Computed values

| crystal | system | method | remark | result |
|---|---|---|---|---|
| nitrogen–cesium neutral-atom pair in isolation | lowest electronic state found, head-on collision, by centre-of-mass energy | scalar-relativistic r2SCAN | not checked against measurements | distance of closest approach (at 1000 eV) 0.4601 Å; distance of closest approach (at 3000 eV) 0.2953 Å |
| yttrium–zirconium neutral-atom pair in isolation | lowest electronic state found, head-on collision, by centre-of-mass energy | scalar-relativistic LDA | not checked against measurements | distance of closest approach (at 1000 eV) 0.646 Å; distance of closest approach (at 3000 eV) 0.4635 Å |
| an isolated pair of neutral Sn and Tl atoms | lowest electronic state found, head-on collision, by centre-of-mass energy | scalar-relativistic MP2 | not checked against measurements; lacks spin-orbit coupling, which matters here | distance of closest approach (at 1 eV) 2.145 Å; distance of closest approach (at 3 eV) 2.013 Å; distance of closest approach (at 10 eV) 1.797 Å; distance of closest approach (at 30 eV) 1.558 Å; distance of closest approach (at 100 eV) 1.284 Å |
| arsenic–tin neutral-atom pair in isolation | lowest electronic state found, head-on collision, by centre-of-mass energy | scalar-relativistic PBE0 | not checked against measurements | distance of closest approach (at 1 eV) 1.874 Å; distance of closest approach (at 3 eV) 1.792 Å; distance of closest approach (at 10 eV) 1.623 Å; distance of closest approach (at 30 eV) 1.402 Å; distance of closest approach (at 100 eV) 1.131 Å; distance of closest approach (at 300 eV) 0.899 Å |
| carbon–mercury neutral-atom pair in isolation | lowest electronic state found, head-on collision, by centre-of-mass energy | scalar-relativistic r2SCAN | not checked against measurements | distance of closest approach (at 1 eV) 1.647 Å; distance of closest approach (at 3 eV) 1.531 Å; distance of closest approach (at 10 eV) 1.340 Å; distance of closest approach (at 30 eV) 1.124 Å; distance of closest approach (at 100 eV) 0.875 Å; distance of closest approach (at 300 eV) 0.666 Å |
| cobalt–yttrium neutral-atom pair in isolation | lowest electronic state found, head-on collision, by centre-of-mass energy | scalar-relativistic PBE0 | not checked against measurements | distance of closest approach (at 1 eV) 1.615 Å; distance of closest approach (at 3 eV) 1.534 Å; distance of closest approach (at 10 eV) 1.393 Å; distance of closest approach (at 30 eV) 1.218 Å; distance of closest approach (at 100 eV) 0.995 Å; distance of closest approach (at 300 eV) 0.796 Å |
| phosphorus–cadmium neutral-atom pair in isolation | lowest electronic state found, head-on collision, by centre-of-mass energy | scalar-relativistic Hartree-Fock | not checked against measurements | distance of closest approach (at 1 eV) 2.196 Å; distance of closest approach (at 3 eV) 1.957 Å; distance of closest approach (at 10 eV) 1.633 Å; distance of closest approach (at 30 eV) 1.326 Å; distance of closest approach (at 100 eV) 1.026 Å; distance of closest approach (at 300 eV) 0.796 Å |
| an isolated pair of neutral Li and Tc atoms | lowest electronic state found, head-on collision, by centre-of-mass energy | scalar-relativistic LDA | not checked against measurements | distance of closest approach (at 1 eV) 1.564 Å; distance of closest approach (at 3 eV) 1.385 Å; distance of closest approach (at 10 eV) 1.153 Å; distance of closest approach (at 30 eV) 0.942 Å; distance of closest approach (at 100 eV) 0.700 Å; distance of closest approach (at 300 eV) 0.498 Å |
| helium–mercury neutral-atom pair in isolation | lowest electronic state found, head-on collision, by centre-of-mass energy | scalar-relativistic CCSD(T) | not checked against measurements | distance of closest approach (at 1 eV) 1.984 Å; distance of closest approach (at 3 eV) 1.616 Å; distance of closest approach (at 10 eV) 1.248 Å; distance of closest approach (at 30 eV) 0.962 Å; distance of closest approach (at 100 eV) 0.689 Å; distance of closest approach (at 300 eV) 0.486 Å |
| cobalt–indium neutral-atom pair in isolation | lowest electronic state found, head-on collision, by centre-of-mass energy | scalar-relativistic r2SCAN | not checked against measurements | distance of closest approach (at 300 eV) 0.845 Å; distance of closest approach (at 1000 eV) 0.613 Å; distance of closest approach (at 3000 eV) 0.4407 Å |
| phosphorus–manganese neutral-atom pair in isolation | lowest electronic state found, head-on collision, by centre-of-mass energy | scalar-relativistic Hartree-Fock | not checked against measurements | distance of closest approach (at 3000 eV) 0.3018 Å |
| an isolated pair of neutral Tc and La atoms | lowest electronic state found, head-on collision, by centre-of-mass energy | scalar-relativistic MP2 | not checked against measurements | distance of closest approach (at 100 eV) 1.190 Å; distance of closest approach (at 300 eV) 0.966 Å; distance of closest approach (at 3000 eV) 0.516 Å |
| silicon–xenon neutral-atom pair in isolation | lowest electronic state found, head-on collision, by centre-of-mass energy | scalar-relativistic r2SCAN | not checked against measurements | distance of closest approach (at 1 eV) 2.271 Å; distance of closest approach (at 3 eV) 2.039 Å; distance of closest approach (at 10 eV) 1.743 Å; distance of closest approach (at 30 eV) 1.452 Å; distance of closest approach (at 100 eV) 1.107 Å; distance of closest approach (at 300 eV) 0.816 Å |
| sodium–strontium neutral-atom pair in isolation | lowest electronic state found, head-on collision, by centre-of-mass energy | scalar-relativistic ωB97M-V | not checked against measurements | distance of closest approach (at 1 eV) 2.619 Å; distance of closest approach (at 3 eV) 2.159 Å; distance of closest approach (at 10 eV) 1.651 Å; distance of closest approach (at 30 eV) 1.305 Å; distance of closest approach (at 100 eV) 0.952 Å; distance of closest approach (at 300 eV) 0.700 Å |
| boron–krypton neutral-atom pair in isolation | lowest electronic state found, head-on collision, by centre-of-mass energy | scalar-relativistic LDA | not checked against measurements | distance of closest approach (at 1000 eV) 0.3638 Å; distance of closest approach (at 3000 eV) 0.2175 Å |
| an isolated pair of neutral Sc and Bi atoms | lowest electronic state found, head-on collision, by centre-of-mass energy | scalar-relativistic ωB97M-V | not checked against measurements; lacks spin-orbit coupling, which matters here | distance of closest approach (at 1 eV) 2.111 Å; distance of closest approach (at 3 eV) 1.991 Å; distance of closest approach (at 10 eV) 1.769 Å; distance of closest approach (at 30 eV) 1.500 Å; distance of closest approach (at 100 eV) 1.182 Å |
| silver–mercury neutral-atom pair in isolation | lowest electronic state found, head-on collision, by centre-of-mass energy | scalar-relativistic MP2 | not checked against measurements | distance of closest approach (at 1 eV) 2.194 Å; distance of closest approach (at 3 eV) 2.026 Å; distance of closest approach (at 10 eV) 1.793 Å; distance of closest approach (at 30 eV) 1.553 Å; distance of closest approach (at 100 eV) 1.270 Å |
| an isolated pair of neutral K and Zn atoms | lowest electronic state found, head-on collision, by centre-of-mass energy | scalar-relativistic ωB97M-V | not checked against measurements | distance of closest approach (at 1 eV) 2.499 Å; distance of closest approach (at 3 eV) 2.075 Å; distance of closest approach (at 10 eV) 1.604 Å; distance of closest approach (at 30 eV) 1.273 Å; distance of closest approach (at 100 eV) 0.963 Å; distance of closest approach (at 300 eV) 0.717 Å |
| an isolated pair of neutral Fe and Mo atoms | lowest electronic state found, head-on collision, by centre-of-mass energy | scalar-relativistic r2SCAN | not checked against measurements | distance of closest approach (at 1000 eV) 0.596 Å; distance of closest approach (at 3000 eV) 0.4159 Å |
| cobalt–rubidium neutral-atom pair in isolation | lowest electronic state found, head-on collision, by centre-of-mass energy | scalar-relativistic PBE0 | not checked against measurements | distance of closest approach (at 1 eV) 2.016 Å; distance of closest approach (at 3 eV) 1.786 Å; distance of closest approach (at 10 eV) 1.513 Å; distance of closest approach (at 30 eV) 1.268 Å; distance of closest approach (at 100 eV) 1.010 Å; distance of closest approach (at 300 eV) 0.800 Å |
| beryllium–boron neutral-atom pair in isolation | lowest electronic state found, head-on collision, by centre-of-mass energy | scalar-relativistic MP2 | not checked against measurements | distance of closest approach (at 1000 eV) 0.1447 Å; distance of closest approach (at 3000 eV) 0.0666 Å |
| chromium–palladium neutral-atom pair in isolation | lowest electronic state found, head-on collision, by centre-of-mass energy | scalar-relativistic Hartree-Fock | not checked against measurements | distance of closest approach (at 1 eV) 2.102 Å; distance of closest approach (at 3 eV) 1.863 Å; distance of closest approach (at 10 eV) 1.585 Å; distance of closest approach (at 30 eV) 1.320 Å; distance of closest approach (at 100 eV) 1.037 Å; distance of closest approach (at 300 eV) 0.811 Å |
| lithium–tellurium neutral-atom pair in isolation | lowest electronic state found, head-on collision, by centre-of-mass energy | scalar-relativistic r2SCAN | not checked against measurements | distance of closest approach (at 1000 eV) 0.337 Å; distance of closest approach (at 3000 eV) 0.2042 Å |
| an isolated pair of neutral V and Fe atoms | lowest electronic state found, head-on collision, by centre-of-mass energy | scalar-relativistic CCSD(T) | not checked against measurements | distance of closest approach (at 30 eV) 1.082 Å; distance of closest approach (at 100 eV) 0.877 Å; distance of closest approach (at 300 eV) 0.688 Å; distance of closest approach (at 1000 eV) 0.509 Å; distance of closest approach (at 3000 eV) 0.3454 Å |
| nitrogen–gold neutral-atom pair in isolation | lowest electronic state found, head-on collision, by centre-of-mass energy | scalar-relativistic CCSD(T) | not checked against measurements | distance of closest approach (at 1000 eV) 0.4752 Å; distance of closest approach (at 3000 eV) 0.3187 Å |
| an isolated pair of neutral Kr and W atoms | lowest electronic state found, head-on collision, by centre-of-mass energy | scalar-relativistic PBE0 | not checked against measurements; lacks spin-orbit coupling, which matters here | distance of closest approach (at 1 eV) 2.417 Å; distance of closest approach (at 3 eV) 2.099 Å; distance of closest approach (at 10 eV) 1.765 Å; distance of closest approach (at 30 eV) 1.489 Å; distance of closest approach (at 100 eV) 1.187 Å |
| cesium–platinum neutral-atom pair in isolation | lowest electronic state found, head-on collision, by centre-of-mass energy | scalar-relativistic Hartree-Fock | not checked against measurements | distance of closest approach (at 300 eV) 1.037 Å; distance of closest approach (at 1000 eV) 0.777 Å; distance of closest approach (at 3000 eV) 0.571 Å |
| calcium–gold neutral-atom pair in isolation | lowest electronic state found, head-on collision, by centre-of-mass energy | scalar-relativistic LDA | not checked against measurements | distance of closest approach (at 1 eV) 1.844 Å; distance of closest approach (at 3 eV) 1.756 Å; distance of closest approach (at 10 eV) 1.580 Å; distance of closest approach (at 30 eV) 1.358 Å; distance of closest approach (at 100 eV) 1.093 Å; distance of closest approach (at 300 eV) 0.859 Å |
| selenium–indium neutral-atom pair in isolation | lowest electronic state found, head-on collision, by centre-of-mass energy | scalar-relativistic ωB97M-V | not checked against measurements | distance of closest approach (at 1000 eV) 0.659 Å; distance of closest approach (at 3000 eV) 0.4679 Å |
| nitrogen–tungsten neutral-atom pair in isolation | lowest electronic state found, head-on collision, by centre-of-mass energy | scalar-relativistic MP2 | not checked against measurements | distance of closest approach (at 1000 eV) 0.4587 Å; distance of closest approach (at 3000 eV) 0.3095 Å |
| an isolated pair of neutral F and Ta atoms | lowest electronic state found, head-on collision, by centre-of-mass energy | scalar-relativistic LDA | not checked against measurements | distance of closest approach (at 300 eV) 0.689 Å; distance of closest approach (at 1000 eV) 0.4913 Å; distance of closest approach (at 3000 eV) 0.3363 Å |
| potassium–iron neutral-atom pair in isolation | lowest electronic state found, head-on collision, by centre-of-mass energy | scalar-relativistic Hartree-Fock | not checked against measurements | distance of closest approach (at 3000 eV) 0.3292 Å |